| Compound | System | Theory | Remark | Shift of the vacuum level from the unmodified surface (against the potential deep in the slab) [eV] |
|---|---|---|---|---|
| originally bare rutile-type SnO2(110) slab with 1.6 O nm⁻² removed and 2 F added in place of each | 1.29 nm² cell | RPBE//r2SCAN+rVV10 | sensitive to the slab's thickness | 0.61 |
| initially bare tetragonal SrTiO3(001), SrO-ended, after replacing 14.9 O per nm² by S | 1.21 nm² cell | r2SCAN+rVV10 | a rebuilt layer, which a real surface needn't reach; the slab may be too thin | 2.70 |